Computed values

| compound | symmetry | theory | mean Ca Bader volume [Å3] | mean Pd Bader volume [Å3] | mean Bi Bader volume [Å3] |
|---|---|---|---|---|---|
| Ca3Pd12Bi | P4/mmm | r2SCAN meta-GGA | 11.4 | 18.5 | 18.2 |